DFT results

Formula  System  Functional  Remark  Total electron ionization cross section at 200 eV [Å²]  Total electron ionization cross section at 500 eV [Å²]  Total electron ionization cross section at 1000 eV [Å²]
gaseous RuF4  name: ruthenium tetrafluoride  binary-encounter-Bethe (BEB) theory on Hartree-Fock orbitals with an ωB97M-V threshold  not checked against measurements; Hartree-Fock's electronic state may differ from DFT's  7.14  4.84  3.11
gaseous CF2  name: difluorocarbene  binary-encounter-Bethe (BEB) theory on Hartree-Fock orbitals with an ωB97M-V threshold  not checked against measurements  3.21  2.14  1.37
gaseous MoO2HCl  name: chlorohydridodioxomolybdenum  binary-encounter-Bethe (BEB) theory on Hartree-Fock orbitals with an ωB97M-V threshold  not checked against measurements; Hartree-Fock's electronic state may differ from DFT's  7.87  4.82  2.98
gaseous MgF2  name: magnesium difluoride  binary-encounter-Bethe (BEB) theory on Hartree-Fock orbitals with an ωB97M-V threshold  not checked against measurements; its ionization threshold is unsure; may be too high, from the shift of the highest orbital  4.11  2.65  1.67
gaseous AuF3  name: gold trifluoride  binary-encounter-Bethe (BEB) theory on Hartree-Fock orbitals with an ωB97M-V threshold  not checked against measurements; Hartree-Fock's electronic state may differ from DFT's  6.91  4.61  2.95
gaseous S2F10  name: disulfur decafluoride  binary-encounter-Bethe (BEB) theory on Hartree-Fock orbitals with an ωB97M-V threshold  not checked against measurements; its ionization threshold is unsure  12.5  8.62  5.58
gaseous IrF5  name: iridium pentafluoride  binary-encounter-Bethe (BEB) theory on Hartree-Fock orbitals with an ωB97M-V threshold  not checked against measurements; its ionization threshold is unsure; Hartree-Fock's electronic state may differ from DFT's  7.83  5.35  3.45
gaseous ClNO2  name: nitryl chloride  binary-encounter-Bethe (BEB) theory on Hartree-Fock orbitals with an ωB97M-V threshold  not checked against measurements  5.64  3.51  2.18
gaseous SiEtF3  name: ethyltrifluorosilane  binary-encounter-Bethe (BEB) theory on Hartree-Fock orbitals with an ωB97M-V threshold  not checked against measurements  8.49  5.36  3.35
gaseous HCN  name: hydrogen cyanide  binary-encounter-Bethe (BEB) theory on Hartree-Fock orbitals with an ωB97M-V threshold  not checked against measurements  2.80  1.70  1.04
gaseous ClO3  name: chlorine trioxide  binary-encounter-Bethe (BEB) theory on Hartree-Fock orbitals with an ωB97M-V threshold  not checked against measurements  5.19  3.33  2.09
gaseous TeO2F2  name: difluorodioxotellurium  binary-encounter-Bethe (BEB) theory on Hartree-Fock orbitals with an ωB97M-V threshold  not checked against measurements  6.58  4.27  2.69
gaseous GeF2(OH)2  name: difluorodihydroxygermane  binary-encounter-Bethe (BEB) theory on Hartree-Fock orbitals with an ωB97M-V threshold  not checked against measurements  6.68  4.34  2.74
gaseous CrOF4  name: tetrafluorooxochromium  binary-encounter-Bethe (BEB) theory on Hartree-Fock orbitals with an ωB97M-V threshold  not checked against measurements; its ionization threshold is unsure; Hartree-Fock's electronic state may differ from DFT's  7.29  4.99  3.23
gaseous GeCl4  name: germanium tetrachloride  binary-encounter-Bethe (BEB) theory on Hartree-Fock orbitals with an ωB97M-V threshold  not checked against measurements  10.8  6.18  3.70
gaseous GeF2Cl2  name: dichlorodifluorogermane  binary-encounter-Bethe (BEB) theory on Hartree-Fock orbitals with an ωB97M-V threshold  not checked against measurements  7.93  4.85  2.99
gaseous MnF4  name: manganese tetrafluoride  binary-encounter-Bethe (BEB) theory on Hartree-Fock orbitals with an ωB97M-V threshold  not checked against measurements; its ionization threshold is unsure; Hartree-Fock's electronic state may differ from DFT's  5.95  4.15  2.71
gaseous MoO2F2  name: difluorodioxomolybdenum  binary-encounter-Bethe (BEB) theory on Hartree-Fock orbitals with an ωB97M-V threshold  not checked against measurements; Hartree-Fock's electronic state may differ from DFT's  6.90  4.56  2.90
gaseous GaFCl2  name: dichlorofluorogallium  binary-encounter-Bethe (BEB) theory on Hartree-Fock orbitals with an ωB97M-V threshold  not checked against measurements  7.44  4.66  2.93
gaseous Si2F6  name: hexafluorodisilane  binary-encounter-Bethe (BEB) theory on Hartree-Fock orbitals with an ωB97M-V threshold  not checked against measurements  8.64  5.80  3.72
gaseous ZrFCl3  name: trichlorofluorozirconium  binary-encounter-Bethe (BEB) theory on Hartree-Fock orbitals with an ωB97M-V threshold  not checked against measurements; Hartree-Fock's electronic state may differ from DFT's  10.2  6.07  3.70
gaseous SiH3F  name: fluorosilane  binary-encounter-Bethe (BEB) theory on Hartree-Fock orbitals with an ωB97M-V threshold  not checked against measurements  3.90  2.35  1.44
gaseous OF2  name: oxygen difluoride  binary-encounter-Bethe (BEB) theory on Hartree-Fock orbitals with an ωB97M-V threshold  not checked against measurements  3.35  2.28  1.47
gaseous GeF4(NH3)  name: amminetetrafluorogermanium  binary-encounter-Bethe (BEB) theory on Hartree-Fock orbitals with an ωB97M-V threshold  not checked against measurements  7.90  5.19  3.30
gaseous BO  name: boron monoxide  binary-encounter-Bethe (BEB) theory on Hartree-Fock orbitals with an ωB97M-V threshold  not checked against measurements  2.53  1.55  0.962
gaseous [LiF]2  name: lithium fluoride dimer  binary-encounter-Bethe (BEB) theory on Hartree-Fock orbitals with an ωB97M-V threshold  not checked against measurements; its ionization threshold is unsure  4.40  2.86  1.81
gaseous TeF4  name: tellurium tetrafluoride  binary-encounter-Bethe (BEB) theory on Hartree-Fock orbitals with an ωB97M-V threshold  not checked against measurements  6.40  4.25  2.71
gaseous PO2H  name: hydridodioxophosphorus  binary-encounter-Bethe (BEB) theory on Hartree-Fock orbitals with an ωB97M-V threshold  not checked against measurements  4.57  2.84  1.76
gaseous GaMeF2  name: difluoro(methyl)gallium  binary-encounter-Bethe (BEB) theory on Hartree-Fock orbitals with an ωB97M-V threshold  not checked against measurements  6.32  4.20  2.71
gaseous ClF4  name: chlorine tetrafluoride  binary-encounter-Bethe (BEB) theory on Hartree-Fock orbitals with an ωB97M-V threshold  not checked against measurements  5.99  4.04  2.59
gaseous IrF4  name: iridium tetrafluoride  binary-encounter-Bethe (BEB) theory on Hartree-Fock orbitals with an ωB97M-V threshold  not checked against measurements; Hartree-Fock's electronic state may differ from DFT's  6.99  4.73  3.04
gaseous LaF3  name: lanthanum trifluoride  binary-encounter-Bethe (BEB) theory on Hartree-Fock orbitals with an ωB97M-V threshold  not checked against measurements; Hartree-Fock's electronic state may differ from DFT's  6.72  4.38  2.77